Within r2SCAN+rVV10, the reaction MoCl5 → MoCl4* + Cl* at a full inhibitor layer of (dimethylamino)trimethylsilane (bound by SiMe3(NMe2) + H* → SiC3H9* + C2H7N; 3.4 per nm²), less one molecule per cell, on amorphous TiO2 with 4.1 OH per nm² (1.46 nm² cell) (remark: not checked against measurements; from a constrained structure, not a true saddle; one patch of a glass that a learned potential made) is found to have a ΔETS (vs. separated reactants) of -0.72 eV, an ETS − EIS, with the adsorbed state as initial state (IS) of 0.22 eV and a change in transition-state energy on inhibition, inhibited minus uninhibited, most favourable site on each surface of 0.69 eV.
Within r2SCAN, an O atom (neighbours In at 2.14 Å (which has 3 O), In at 2.17 Å (6 O), In at 2.18 Å (5 O), In at 2.41 Å (6 O); 2.83 Å from the defect) at an O vacancy holding one H (charge 0; as H on metal; the missing O was bonded to 2 In and 2 Ga; nearest metals Ga at 1.9 Å, Ga at 2.1 Å, In at 2.2 Å, In at 2.6 Å and Ga at 3.4 Å) in amorphous InGaO_x (In/Ga = 2/1) (remark: not checked against measurements; a learned potential made the glass; it may ionize in a larger cell; this form is never the stable one in HSE06) is found to have a ¹⁷O isotropic hyperfine coupling constant of -85.0 MHz, a smallest-magnitude ¹⁷O A-tensor principal component of -71.0 MHz, a principal ¹⁷O hyperfine coupling constant of intermediate magnitude of -71.0 MHz and a ¹⁷O hyperfine principal value (largest in magnitude) of -113 MHz.
Within RPBE//r2SCAN+rVV10, the reaction PH3(g) → PH2* + H* (dissociative adsorption) at the two atoms of one dimer (bare Si and bare Si) on clean Si(001)-2×1, with one Sn atom just under the site (2.36 nm² cell) (remark: r2SCAN+rVV10 missed its lab check on barriers; the adsorbed state is at another site) is found to have a surface reaction barrier from the adsorbed reactant, E_act of 0.69 eV.
Within r2SCAN, a Ga atom (bonded to 5 O at 1.87 to 2.04 Å) in a-InGaZnO4 (low density, 4.75 g/cc) (sample 1, generated by quenching, no defect introduced) (remark: such values missed their lab check; a learned potential made the glass) is found to have a ⁷¹Ga QCC (C_Q) of 6.1 MHz and a quadrupole asymmetry parameter η of 0.72.
Within DD-PBE0, interstitial H in amorphous In-Ga-Zn oxide (In:Ga:Zn = 1:1:2) (162-atom sample no. 8) (remark: a learned potential made the glass; the activation energy is too high, to judge by measurements) is found to have a long-range migration enthalpy Em from the ground-state site, q = +1 of 1.13 eV.
A Cl atom (bonded to 3 Ru of the surface; one of 2 alike) of reacted SOCl2 (split into OS (on Ru) and 2 × Cl (on Ru)) on clean Ru(0001) (coverage 0.99 × 10¹⁴ cm⁻²) was studied in r2SCAN+rVV10 (remark: other products may be lower), where its shortest adsorbate–surface Cl–Ru distance equals 2.47 Å, its largest Cl(adsorbate)–Ru(surface) bond distance equals 2.48 Å and its Δz above the uppermost heavy atom of the adsorbate-free surface equals 1.9 Å.
Within r2SCAN+rVV10, an adatom of F on free-standing monolayer 1T-ZrSe2 (remark: depends on the cell's size; the same atoms are lower as another defect; such values missed their lab check) is found to have a (1+/0) donor level above the valence band of -0.60 eV, a (1+/0) donor level below the conduction band of 1.44 eV and a (+1/0) charge transition level relative to the vacuum level of -6.59 eV.
Mg on Al's site next to interstitial H in alpha-Al2O3 (R-3c) (charge +2, C1 symmetry, local vibrational mode: the 2nd highest of 3, a bend or wag of H across its bond to O) was studied in r2SCAN, where its change in harmonic wavenumber upon deuteration at the defect's H site equals -337.0 cm⁻¹, its H/D wavenumber ratio in the harmonic approximation on deuteration of the defect equals 1.364 and its harmonic wavenumber shift Δν for ¹⁸O-for-¹⁶O substitution at one oxygen atom 1.00 Å from the defect's hydrogen equals -2.1 cm⁻¹.
Within ωB97M-V//r2SCAN+rVV10, the ligand transfer F* + Si(CH3)4 → CH3* + SiF(CH3)3, which hands CH3 to a top Zr atom (originally bonded to 5 F and 3 O) on fluorinated (-111)-oriented slab of monoclinic ZrO2 with 18.0 × 10¹⁴ fluorine atoms per cm² (1.33 nm² supercell) (remark: not checked against measurements; other bonds change too; the starting site has a lower form; the surface is metastable, as it has a lower form) is found to have an E(adsorbed products) − E(separated reactants) of 0.04 eV.
The initial uptake of RuO4 after the inhibitor 1,2,4-triazole (100 Pa; a full layer wherever it stays) on bare (100)-oriented TiN relative to amorphous Si3N4 with surface group densities of 4.3 nm⁻² for NH2 and 4.3 nm⁻² for NH (precursor gas at 10 Pa) was studied in transition-state theory on optB88-vdW//r2SCAN+rVV10 (no better than guessing on published processes) (remark: r2SCAN+rVV10 missed its lab check on sticking probabilities; first steps on ideal surfaces, not a film's selectivity; one patch of a glass that a learned potential made; the slab has a lower form; this approach missed its lab check on selectivity; uptake on TiN(100) is rough), where its log10 of the uptake rate ratio, TiN(100) versus Si3N4, 150 °C equals -8.2, its log10 of the uptake rate ratio, TiN(100) versus Si3N4, 250 °C equals -6.4 and its log10 of the uptake rate ratio, TiN(100) versus Si3N4, 350 °C equals -3.4.
Within RPBE//r2SCAN+rVV10, the removal of one surface atom as PtCl4(g) on bare Pt(111) following chlorine adsorption, 5.0 × 10¹⁴ cm⁻² Cl added (0.80 nm² supercell) (remark: not checked against measurements; an upper bound; r2SCAN+rVV10's magnetism here may be an artefact) is found to have a ΔE_removal at the most favorable site found, with any ligands drawn from the surface of 3.45 eV.
Within PBEsol ΔSCF on r2SCAN+rVV10 geometries, an F atom (bonded to C; one of 6 alike) of intact adsorbed hexafluoroacetylacetone (enol) on clean Ir(111) (coverage 0.98 × 10¹⁴ cm⁻²) (remark: not checked against measurements) is found to have a core-level F 1s binding-energy shift (relative to F bonded to C in gaseous Hhfac, 1.35 Å from its heavy neighbour, after adding the adsorbate-free surface's work function) of -1.87 eV.
An In atom (bonded to 6 O at 2.10 to 2.41 Å) (the lower in coupling of 2 such) in amorphous InGaO_x (In/Ga = 3/1) (sample 4, generated by quenching, no defect introduced) was studied in r2SCAN (remark: such values missed their lab check, which had only other elements; a learned potential made the glass), where its nuclear quadrupole interaction constant C_Q(¹¹⁵In) equals -136 MHz and its quadrupole asymmetry parameter η equals 0.47.
Within ωB97M-V/SMD//B3LYP-D4, aqueous-phase scission of the silicon–oxygen bond in Si(OSiH3)2Cl-OSiH3 (a molecular model for SiO2) by HF (1 M etchant, 3 more waters treated explicitly, associative channel) (remark: this method missed its lab check) is found to have a Gibbs free energy of the reactant complex relative to the separated reactants at 25 °C of 33.9 kJ/mol, a free energy of TS1 with respect to the isolated reactants at 25 °C (Si–F formation with 2 H transfers) of 52.6 kJ/mol, a relative free energy ΔG of the adduct IM1 at 25 °C (separated reactants taken as zero) of 31.4 kJ/mol, a G(TS2) − G(separated reactants) for H transfer at 25 °C of 44.5 kJ/mol, a free energy of the third transition state (Si-O bond breaking) with respect to the isolated reactants at 25 °C of 50.0 kJ/mol and a ΔG(separated reactants → product complex) at 25 °C of 37.5 kJ/mol.
Ge in place of one N atom in the top plane of the N-terminated ε-TaN(10-11) surface (Ge moves off-site on relaxation) was studied in rev-vdW-DF2 (remark: metastable, as the impurity lies lower away from the site), where its height of Ge relative to the top atomic plane of the clean surface equals 1.06 Å, its displacement Δr of Ge from its nominal lattice site equals 1.08 Å, its distance from the germanium atom to its nearest tantalum neighbor equals 2.54 Å, its Bader charge of the germanium atom equals -0.66 e and its maximal displacement magnitude among host atoms equals 0.12 Å.
dissociative electron attachment to gas-phase SO2F yielding SO2⁻ + F was studied in B2GP-PLYP-D3(BJ)//ωB97X-D3(BJ) (remark: not checked against measurements), where its 0 K thermochemical limit for the reaction equals 0.55 eV.
Within ωB97M-V//ωB97X-D3(BJ), gaseous GaCl(SMe) (name: chloro(methanethiolato)gallium) (remark: not checked against measurements) is found to have an electron affinity E(optimized neutral) − E(optimized anion) of 2.62 eV.
Within r2SCAN + one-dimensional multiphonon theory with HSE06 coupling, a vacancy of Si in β-Si3N4 (P63/m) (net spin 2 μB at charge 0 and 1 μB at charge -1) (remark: from an extrapolated curve; near or past the s-wave limit, so it only shows fast capture; such values missed their lab check badly, and real capture can be far faster) is found to have a direct nonradiative multiphonon hole capture cross section at T = 300 K, initial charge state -1 of 4.2e-13 cm².
Within r2SCAN+rVV10, initially clean amorphous HfO2 after adsorption of 10.0 HCl/nm² (1.20 nm² supercell) (remark: a rebuilt layer, which a real surface needn't reach; one patch of a glass that a learned potential made) is found to have an avg. Bader partial charge, added Cl on 1 Hf of -0.65 e and an average Cl–Hf distance for added Cl with 1 bonded Hf neighbours of 2.418 Å.
Within PBEsol, Zr on Ni's site in B2 NiAl (Pm-3m) (remark: not checked against measurements) is found to have a diagonal component of the isotropic elastic dipole tensor, P11 = P22 = P33 (positive for lattice expansion) of 17.6 eV.
Ca2MgPd2 (Immm) (r2SCAN structure, axes a < b < c) was studied in r2SCAN + Boltzmann transport with a constant mean free path (remark: this method missed its lab check; the mean Hall coefficient's sign depends on the scattering that is assumed; the bands' parts of the mean Hall coefficient nearly cancel, so unequal scattering could change even its sign), where its ordinary Hall effect (OHE) coefficient in a weak a-axis magnetic field at 295 K (negative for electrons) equals 0.817 ×10⁻¹⁰ m³/C, its ordinary RH at 295 K (H ∥ b, low-field limit, negative if electron-like) equals 0.738 ×10⁻¹⁰ m³/C, its low-field ordinary Hall coefficient RH at 295 K for B ∥ c equals 0.059 ×10⁻¹⁰ m³/C and its directional mean of the ordinary Hall coefficient for ωcτ ≪ 1 at 295 K (RH < 0 for electrons) equals 0.538 ×10⁻¹⁰ m³/C.
Within TASK on r2SCAN geometries, S-substituted GaAs (F-43m, 3.12% S occupancy on the As site, 6.9×10²⁰ cm⁻³) (neutral dopants arranged periodically, fixed undoped r2SCAN cell, without spin-orbit interaction) (remark: the same calculation in HSE06 missed its lab check; the sampled k-points may miss some valleys) is found to have a Fermi energy EF above the valence-band maximum (VBM) of 2.136 eV, a doping-induced increase in optical bandgap of 0.657 eV, an optical m* for n-type carriers of 0.224 m0 and a bare free-carrier plasmon energy of 2.06 eV.
Within r2SCAN+rVV10, lone titanium adatom on suspended monolayer 1H-WSe2 with one oxygen dopant replacing an Se atom of the upper face (at the top of the penetration barrier) is found to have a minimum Ti–W separation of 2.48 Å and a sheet deformation energy of 6.31 eV.
the formation of trigonal-bipyramidal [GaCl(OH)(H2O)3]⁺(aq) from octahedral [GaCl(OH)(H2O)4]⁺(aq) (both singlets) (H₂O(l) used to balance the equation) was studied in LC-ωPBE-D3(BJ)/SMD//B3LYP-D4 with no outer waters (remark: not checked against measurements), where its standard Gibbs free energy change at 25 °C equals -6.5 kJ/mol.